Computed values

AsCeClO₄ [C2/m, No. 12]
functional: r2SCAN
formation energy from the elements: -2.3 eV per atom

B₂CaLaPd₈ [P6/mmm, No. 191]
functional: r2SCAN
bulk modulus K: 141 GPa

Cs3AlTi2O7 [C2/c]
functional: r2SCAN
conduction-band effective mass: 23.00 m0

axinite (Al₂BCa₂FeHO₁₆Si₄)
functional: r²SCAN+U
spin splitting between the valence band edges: 1.42 eV
width of the fully spin-polarized energy window above the CBM: 0.47 eV